First-principles data

The removal of one surface atom as H2O(g) on restructured clean β-Ga2O3(010) after a surface hydrogen uptake of 14.6 atoms nm⁻² (lateral cell area of 1.37 nm²) was studied in RPBE//r²SCAN+rVV10 (remark: not checked against measurements; a rebuilt layer, which a real surface needn't reach; an upper bound), where its minimum removal energy over the sites sampled, any ligands coming from the surface equals 0.16 eV.
the gas-phase reaction SiH2(NHtBu)2 → Si(NHtBu)2 + H2 was studied in PBE0-D3(BJ), where its magnitude of the imaginary frequency at the transition state equals 1135 cm-1, its shortest Si-H distance in the transition state (breaking bond) equals 1.527 Å, its longest Si-H distance in the transition state (breaking bond) equals 1.709 Å and its internuclear distance of the partially formed H-H bond in the activated complex equals 1.093 Å.
A vacancy on O's site in ZnInGaO4 (R3m) (ordered model, (1 Ga + 3 Zn)-coordinated O site, charge +2, no free-carrier scattering, 1e20 defects/cm³, 300 K, relaxation-time approximation) was studied in r²SCAN + T-matrix and Boltzmann transport (remark: this method missed its lab check on dopants that give free carriers; the defect's scattering is probably a little low; the real, disordered material conducts heat much less well; a lower structure may have been missed; this charge state may not be the stable one), where its phonon frequency at 50% thermal conductivity accumulation equals 1.3 THz and its mean free path below which phonons carry 50% of the heat equals 260 nm.
A full inhibitor layer of benzenethiol (bound by PhSH → C6H5* + S* + ½ H2) on clean W(110) surface (1.48 nm² supercell, coverage of 2.0 molecules/nm²) was studied in optB88-vdW//r²SCAN+rVV10 (remark: r2SCAN+rVV10 missed its lab check on layers' densities and losses; the first product reacted further; this form may be reached only by further steps), where its mean ΔE_rxn per molecule equals -4.88 eV and its ΔE for re-adding the most weakly bound molecule to the layer equals -4.29 eV.
A Hf atom (in Cl3HHfLaO2; bonded to O and 3 Cl, and to O of the surface) of the adsorbed product of the step La-O-H* + HfCl4 → La-O-HfCl3* + HCl (earlier: LaCp3 binds at O-H and loses Cp as CpH, then H2O replaces the grafted group's Cp with OH, releasing CpH (twice)) on (101) surface of α-cristobalite SiO2 with a single-silanol density of 4.9 nm⁻² (at a coverage of 0.61/nm²) was studied in r²SCAN+rVV10 (remark: the product may have lower forms), where its hafnium–oxygen bond length equals 1.83 Å, its length of the shortest hafnium–chlorine bond equals 2.36 Å, its length of the longest hafnium–chlorine bond equals 2.46 Å, its r(Hf_ads–O_surf) equals 2.35 Å and its vertical distance above the highest heavy atom of the adsorbate-free surface equals 1.6 Å.
H interstitial in 3:1:1 (In:Ga:Zn) amorphous In-Ga-Zn oxide (-1 charge state, H coordinated to one Zn (1.63 Å) and two In (1.87, 2.29 Å), nearest O 2.44 Å from H) was studied in r2SCAN (remark: a learned potential made the glass; this method's wavenumbers just missed their lab check), where its wavenumber of the stiffest harmonic H mode equals 1777 cm-1 and its QTAIM charge of H equals -0.46 e.
Within rev-vdW-DF2, the reaction CH3N(CH2)CH3* → N(CH3)2* + CH2* on Al-terminated Al3Ta(110) (remark: this method missed its lab check) is found to have a reaction barrier measured from the adsorbed reactant of 1.60 eV.
Within PBE0-D3(BJ)//ωB97X-D3(BJ), the process e⁻ + HfCl(NH2)3 → HfCl(NH2)2⁻ + NH2 (DEA, gas phase) (remark: not checked against measurements) is found to have a thermochemical threshold Eth(0 K) of 4.01 eV.
Within r²SCAN+rVV10, the reaction RuO4 → RuO3* + O* at a full inhibitor layer of CF3COOH (bound by CF3COOH → C2O2F3* + ½ H2; 6.1 per nm²), less one molecule per cell, on clean Cu(111) surface (lateral cell area: 1.48 nm²) (remark: the inhibitors move aside, over an unknown barrier) is found to have a Ru–O distance between the reacting atoms in the transition state of 2.41 Å, a Ru–Cu distance between the reacting atoms in the transition state of 2.56 Å and an O–Cu distance between the reacting atoms in the transition state of 1.89 Å.
The recoil ejection of Al from the surface of bare α-Al2O3(0001) (kick along the outward normal to the Al atom, which has 3 Al-O bonds to the surface and is outermost, 1.37 nm² cell at 0 K, one trajectory after a recoil of 16.96 eV) was studied in r²SCAN molecular dynamics, where its local moment μ_Al (within atomic spheres, t = 4.94 fs) equals 0.00 μB, its local moment μ_Al (within atomic spheres, t = 10.31 fs) equals 0.00 μB, its local moment μ_Al (within atomic spheres, t = 15.52 fs) equals 0.22 μB, its local moment μ_Al (within atomic spheres, t = 23.02 fs) equals 0.00 μB, its local moment μ_Al (within atomic spheres, t = 31.72 fs) equals 0.00 μB and its local moment μ_Al (within atomic spheres, t = 40.14 fs) equals 0.00 μB.
Within DD-PBE0 on HSE06 geometries, Ga on Si's site next to a vacancy of Si in diamond cubic Si (Fd-3m) (charge -1, spin 1, about C3v symmetry, nucleus: Si with 4 Si at 2.36 to 2.37 Å, 3.97 Å from the atom with the most spin, mean of 6 alike) (remark: the isotropic part lacks core polarization) is found to have a ²⁹Si Fermi contact term of -10.9 MHz and an A_dip(²⁹Si) (A∥ = A_iso + 2A_dip) of -2.00 MHz.
Within r2SCAN, a phosphorus-on-indium antisite defect in ZB indium monophosphide (global-minimum configuration found for each charge state) is found to have a (+/0) defect level above the top of the valence band of 0.83 eV, a linear pressure coefficient of ε(+1/0) − E_VBM of -11 meV/GPa and a pressure coefficient of the (+1/0) transition level relative to the conduction band, as depth below the CBM of 96 meV/GPa.